DFT results

Ca3GdSb3 [Cc] by HSE06 hybrid DFT → computed smallest valence-to-conduction band separation at the same k-point 1.20 eV, computed E_gap with SO coupling 0.70 eV
NaBa₃NpO₆ [R3̄c] by HSE06 hybrid DFT → computed smallest valence-to-conduction band separation at the same k-point 3.09 eV